r²SCAN run on zinc blende aluminium phosphide (F-43m, no. 216), O interstitial defect (O_{i}), neutral charge state (remark: rough, as an atom is too loosely held to be harmonic; its structure depends on the supercell's size) finished: stretching force constant between O and P (the nearest P) = 30.8 eV/Å², stretching force constant between O and Al (the nearest Al) = 22.1 eV/Å², stretching force constant between O and Al (the 2nd nearest Al) = 0.5 eV/Å², stretching force constant between O and Al (the 3rd nearest Al) = 0.5 eV/Å², stretching force constant between O and P (the 2nd nearest P) = 1.8 eV/Å²